Computed values

## CaLaAlSiTe2 [R-3m]
r2SCAN+rVV10 results
volume: 29.9 Å³ per atom

## AgAl2AuO4 [#187]
HSE06 hybrid DFT results
calculated band gap: 1.49 eV